Calculated properties

When the reaction CoCp2* → Co(Cp)* + (Cp)* on Co/Si-terminated CoSi(100) is calculated with optB88-vdW//rev-vdW-DF2 (remark: this method puts whole depositions too far uphill), the energy of reaction with all species adsorbed separately is -1.87 eV.
When the reaction Zr(CH3NCH2)(N(CH3)2)2(Cp)* → Zr(N(CH3)2)2(Cp)* + CH3NCH2* on Al-terminated D023-ZrAl3(110) is calculated with optB88-vdW//rev-vdW-DF2 (remark: this method puts whole depositions too far uphill), the energy of reaction with all species adsorbed separately is -0.47 eV.
When the reaction Ir(EtCp)(cod)* + O* → Ir(cyclo[CH2CH2CHCHCH2CHCHCH])(EtCp)* + OH* on Ir(100) (cod: 1,5-cyclooctadiene) is calculated with rev-vdW-DF2 (remark: this method puts whole depositions too far uphill; an adsorbate's ring lies on the surface, and has nearly left its metal), the energy of reaction with all species adsorbed separately is -3.16 eV.
We ran r2SCAN+rVV10//rev-vdW-DF2 on the adsorbed-state conversion of Hf(NH2)Br2 into Hf(HBr)(NH)Br on (100)-oriented HfN with hafnium/nitrogen surface termination (remark: this method puts whole depositions too far uphill) and found that its energy of reaction with all species adsorbed separately is 2.43 eV.
When the etch step (*O)4Si + HF(g) → (*O)3SiF + *OH (HF breaking the Si-O back bond) on bare α-quartz SiO2(0001), closed by siloxane bridges (1.44 nm² supercell) is calculated with rev-vdW-DF2//r2SCAN+rVV10 (remark: not checked against measurements), the ΔE (separated reactants → product, best site) is -1.04 eV.
When the etch step (*O)Si(OH)3 + H2O(g) → *OH + Si(OH)4(g) (H2O breaking the last Si-O back bond, with a neighbouring group of the surface as the proton's relay; once the site has reacted with 2 H2O) on amorphous Si2N2O with 1.7 NH2, 3.4 OH and 3.4 NH per nm² (at the Si that starts bonded to O at 1.62, O at 1.62, O at 1.63 and O at 1.63 Å, whose 1.62 Å bond breaks, 1.18 nm² cell) is calculated with rev-vdW-DF2//r2SCAN+rVV10 (remark: not checked against measurements; its edge-sharing tetrahedra may be unusually reactive; one patch of a glass that a learned potential made; one site of one small amorphous model; the surface is metastable, as it has a lower form), the ΔE_rxn with reactants and products at infinite separation is 0.96 eV, the ΔE_rxn from isolated reactants to adsorbed products (before desorption) is -0.16 eV and the desorption energy E_des of the volatile product is 1.12 eV.
We ran r2SCAN+rVV10 on the reaction C2H5* + H* → C2H6(g) (recombinative desorption) at two bonded surface atoms (Ga-C2H5 and Sb-H) on otherwise uncovered (110) surface of GaSb (1.58 nm² supercell) (remark: not checked against measurements) and found that its reaction energy ΔE_r to the isolated products is -0.32 eV, its pre-desorption reaction energy (to adsorbed products) is -0.57 eV and its desorption energy E_des (gaseous product) is 0.25 eV.
We ran optB88-vdW//rev-vdW-DF2 on the reaction Pt(CH3)3(Cp)* + H* → Pt(CH3)3* + CpH* on Pt(111) (remark: this method puts whole depositions too far uphill) and found that its energy of reaction with all species adsorbed separately is -2.32 eV.
When the reaction Nb-O + CH3OH → Nb-OCH3 + H-O of one molecule with one Nb-O bond in non-crystalline Nb2O5 (lowest of all such bonds tested) is calculated with PBE0-D3(BJ) on r2SCAN+rVV10 geometries (remark: the same calculation in r2SCAN+rVV10 missed its lab check on reaction energies; a learned potential made the glass; the search is unsure in glasses with a metal; the attacked bond doesn't fully break), the reaction energy ΔE referenced to the isolated molecule and the bare glass, negative if favorable is -0.56 eV.
We ran RPBE//rev-vdW-DF2 on CH3NH2(a) → CH3NH(a) + H(a) on RuAl(110)-Al/Ru (remark: not checked against measurements) and found that its energy of reaction with all species adsorbed separately is -0.02 eV.
We ran optB88-vdW//rev-vdW-DF2 on the reaction Al(C2H5)2(dmap)* → Al(C2H5)(dmap)* + C2H5* on Al-terminated Ni2Al3(10-11) (dmap: 1-dimethylamino-2-propoxide) (remark: this method puts whole depositions too far uphill) and found that its energy of reaction with all species adsorbed separately is -0.63 eV.
We ran rev-vdW-DF2 on the surface reaction of adsorbed MoCl5 with adsorbed Si, giving adsorbed MoCl4 and SiCl, on the mixed Mo/Si-terminated (110) face of tetragonal MoSi2 (remark: this method puts whole depositions too far uphill) and found that its energy of reaction with all species adsorbed separately is -0.11 eV.
When HCOOH(a) → COOH(a) + H(a) on the Mo(321) surface with a preadsorbed chlorine density of 7.2 atoms/nm² (supercell area of 1.11 nm²) is calculated with RPBE//rev-vdW-DF2 (remark: not checked against measurements; the layer rearranges into a higher form than its reference, and a lower one may exist), the energy of reaction with all species adsorbed separately is -0.68 eV.
We ran r2SCAN+rVV10//rev-vdW-DF2 on AlHI* → AlH* + I* on the Al-terminated NiAl(100) surface (remark: this method puts whole depositions too far uphill) and found that its energy of reaction with all species adsorbed separately is -0.50 eV.
When HCHO(a) → HCO(a) + H(a) on Ti5Si3(0001)-Si/Ti is calculated with RPBE//rev-vdW-DF2 (remark: not checked against measurements; the program warned about an electronic state), the energy of reaction with all species adsorbed separately is -0.95 eV.
We ran optB88-vdW//rev-vdW-DF2 on the loss of one F atom from adsorbed CF2 to the Rh(100) surface, leaving CF* and F* (remark: not checked against measurements) and found that its energy of reaction with all species adsorbed separately is -0.86 eV.
We ran r2SCAN+rVV10//rev-vdW-DF2 on the dissociation of adsorbed H2 into 2 adsorbed H on Si-terminated NiSi2(111) precovered with Ni at 13.0 atoms/nm² (supercell area of 1.15 nm²) (remark: not checked against measurements) and found that its energy of reaction with all species adsorbed separately is 0.13 eV.
When the reaction SiCl3* → SiCl2* + Cl* (decomposition of an adsorbed fragment; the group's Cl moves to a surface Si atom that is two bonds from its site, and its Si atom bonds to a surface Ge atom that is two bonds from its site) at the two atoms of one dimer (Si-SiCl3 and Si-Cl) on otherwise adsorbate-free Si0.5Ge0.5(001) 2×1 surface, epitaxially strained to Si (−2.0%) (2.36 nm² supercell) is calculated with RPBE//r2SCAN+rVV10 (remark: not checked against measurements; a state with two lone dangling bonds may have a lower, spin-polarized form; one random arrangement of the alloy), the ΔE_rxn is 0.30 eV.
We ran optB88-vdW//rev-vdW-DF2 on the reaction N2H4* → 2 NH2* on Ru(10-15) precovered with 1.2 chd per nm² (1.69 nm² cell, chd: 1,3-cyclohexadiene) (remark: not checked against measurements) and found that its energy of reaction with all species adsorbed separately is -2.53 eV.
We ran optB88-vdW//rev-vdW-DF2 on Co(CH2CHCH)(CO)3* → Co(CO)3* + CH2CHCH* on Co/Si-terminated CoSi2(110) (remark: this method puts whole depositions too far uphill) and found that its energy of reaction with all species adsorbed separately is -1.29 eV.
We ran rev-vdW-DF2 on the reaction CF3CHCHC(CF3)O* → CF3CCHC(CF3)O* + H* on Al/Cu-terminated θ-CuAl2(101) (remark: not checked against measurements; the surface itself rearranges) and found that its energy of reaction with all species adsorbed separately is 0.19 eV.
When the reaction W(C6H6)2* → W(cyclo[CCHCHCHCHCH])(C6H6)* + H* on W(110) is calculated with RPBE//rev-vdW-DF2 (remark: this method puts whole depositions too far uphill; an adsorbate's ring lies on the surface, and has nearly left its metal), the energy of reaction with all species adsorbed separately is -3.76 eV.
We ran HSE06-D3(BJ)//r2SCAN+rVV10 on the etch step (*Si)2(*SiI)SiI + I(g) → Si-I-Si, with the radical bridging the two atoms whose bond has parted (I• breaking the Si-Si back bond) on Si(100)-(2×1) slab fully I-capped at the dimers, one I per dimer atom (1.18 nm² supercell) (remark: not checked against measurements; includes the strain of a crowded layer; other bonds change too; without the halogen atom's spin-orbit coupling) and found that its reaction energy ΔE_r from the isolated reactants to the product is 0.75 eV.
We ran r2SCAN+rVV10//rev-vdW-DF2 on the reaction Ni(iPr-amd)2* → Ni(iPr-amd)* + iPr-amd* on Ni/Si-terminated NiSi(010) (axes b < a < c) (iPr-amd: N,N'-diisopropylacetamidinate) (remark: this method puts whole depositions too far uphill; the surface itself rearranges) and found that its energy of reaction with all species adsorbed separately is -2.99 eV.
We ran rev-vdW-DF2 on r2SCAN+rVV10 geometries on the reaction Si-O + HF → Si-F + H-O of one molecule with one Si-O bond in non-crystalline Na2Si2O5 (one reaction site chosen for a low transition state: 1.57 Å bond, attacked Si 4-fold coordinated by O, leaving O linked to 1 Si and 3 Na, making angles of 99°, 101° and 116° with the bond) (remark: the same calculation in r2SCAN+rVV10 missed its lab check on reaction energies; a learned potential made the glass; other bonds change too; the search is unsure in glasses with a metal; the molecule falls apart with no barrier; the attacked bond doesn't fully break) and found that its reaction energy ΔE referenced to the isolated molecule and the bare glass, negative if favorable is -0.82 eV.
When the decomposition of CH3CHC* into CH2CHC* and H* over Si/Ti-terminated TiSi2(131) in the C54 phase (lattice constants ordered a < b < c) is calculated with optB88-vdW//rev-vdW-DF2 (remark: not checked against measurements), the energy of reaction with all species adsorbed separately is 0.11 eV.
We ran ωB97M-V//r2SCAN+rVV10 on the ligand transfer O* + COF2 → O-COF* + F*, which hands F to a top Al atom (originally bonded to 3 O) on adsorbate-free amorphous Al2O3 (1.11 nm² supercell) (remark: not checked against measurements; a halogen has also taken the site of a surface O; one patch of a glass that a learned potential made) and found that its ΔE (separated reactants → product, best site) is -3.16 eV.
When the reaction SiH3Cl* → SiH2Cl* + H* on Si-terminated tetragonal WSi2(112) precovered with 12.1 F per nm² (1.24 nm² cell) is calculated with RPBE//rev-vdW-DF2 (remark: not checked against measurements; the surface itself rearranges; an adsorbed state may be short-lived; the layer rearranges into a higher form than its reference, and a lower one may exist; the layer has a lower arrangement that the search missed; the search may have missed a lower arrangement of the layer; may include a further rebuilding of the surface), the energy of reaction with all species adsorbed separately is 0.08 eV.
We ran RPBE//r2SCAN+rVV10 on the etch step (*N)3SiF + HF(g) + HF(g) → (*N)2SiF2 + *NH + HF(g) (HF breaking the Si-N back bond, with a second HF as the proton's relay) on amorphous Si3N4 with NH2 and NH surface densities of 4.3 and 4.3 nm⁻² (Si site with initial bond lengths Si-F 1.61 Å and Si-N 1.74, 1.74, 1.75 Å, breaking the 1.74 Å bond, 1.16 nm² cell) (remark: not checked against measurements; its edge-sharing tetrahedra may be unusually reactive; one patch of a glass that a learned potential made; one site of one small amorphous model; the surface is metastable, as it has a lower form) and found that its ΔE_rxn with reactants and products at infinite separation is -0.60 eV, its ΔE_rxn from isolated reactants to adsorbed products (before desorption) is -0.72 eV and its desorption energy E_des of the volatile product is 0.12 eV.
We ran rev-vdW-DF2//r2SCAN+rVV10 on the reaction PH2* → PH* + H* (decomposition of an adsorbed fragment; the group's H moves to a surface Ge atom that is two bonds from its site, and its P atom bonds to a surface Ge atom that is two bonds from its site) at the two atoms of one dimer (Ge-PH2 and Ge-H) on otherwise bare Ge(001)-(2×1) strained −1.5% in plane (2.48 nm² supercell) (remark: not checked against measurements) and found that its reaction energy to the product, at the best site found is 0.09 eV.
We ran RPBE//r2SCAN+rVV10 on the reaction SiH3* → SiH2* + H* (decomposition of an adsorbed fragment; the group's H moves to a surface Ga atom that is two bonds from its site, and its Si atom bonds to a surface P atom that is three or more bonds from its site) at two bonded surface atoms (Ga-SiH3 and P-H) on (110) face of GaP, otherwise bare (cell area 1.25 nm²) (remark: not checked against measurements) and found that its ΔE_r is 0.12 eV and its reaction energy (to the product, at the best site found) is -0.03 eV.
We ran r2SCAN on r2SCAN+rVV10 geometries on the reaction Ge-O + HCl → Ge-Cl + H-O of one molecule with one Ge-O bond in non-crystalline GeO2 (for one 1.75 Å Ge–O bond chosen for its low-energy transition state, attacked Ge coordinated by 4 O, leaving O by 2 Ge, Ge–O–Ge angle 128°) (remark: the same calculation in r2SCAN+rVV10 missed its lab check on reaction energies; a learned potential made the glass) and found that its reaction energy ΔE referenced to the isolated molecule and the bare glass, negative if favorable is -0.15 eV.